Calculated properties

| Crystal | Symmetry | Case | Method | Remark | Formation energy from the elements [eV atom⁻¹] | measured |
|---|---|---|---|---|---|---|
| LaNiRuSn2 | P4/nmm, No. 129 | - | PBEsol | - | -0.52 | - |
| C12H12Cl4N2Pt | P-1, No. 2 | - | PET-OMat-S+D3(BJ) (machine-learned potential) | - | -0.25 | - |
| BGaIn3P5 | R3m, No. 160 | - | PBEsol | - | -0.04 | - |
| Mn3Nb2Pt | P63/mmc, No. 194 | - | r2SCAN-L | doubtful: it includes the strain energy of another functional's geometry | -0.24 | - |
| Co3Fe3Pt4 | P3m1, No. 156 | - | vdW-DF2 | doubtful: it includes the strain energy of another functional's geometry | 0.10 | - |
| AsB4N2P | Cm, No. 8 | - | LDA | doubtful: it includes the strain energy of another functional's geometry | -0.20 | - |
| K2SI3Br3 | Fmm2 | - | r2SCAN | - | -0.89 | - |
| MgMn3Ni3Sc5 | Imm2, No. 44 | - | r2SCAN | - | -0.18 | - |
| C2Hf3ScTe2 | P-3m1, No. 164 | P-3m1 configuration, 0% heteroatomic pairs | PET-MAD-S 1.6 (machine-learned potential) | - | -1.02 | - |
| GeO2 | C2/m, No. 12 | - | r2SCAN | - | -1.70 | GeO2 (phase not stated): formation enthalpy = -535 kJ/mol |
| As3BrCl14 | I4/m, No. 87 | - | MACE-MPA-0+D3(BJ) (machine-learned potential) | - | -0.66 | - |
| Zn3Bi2 | P-3m1 | - | MACE-MPA-0 (machine-learned potential) | - | 0.12 | - |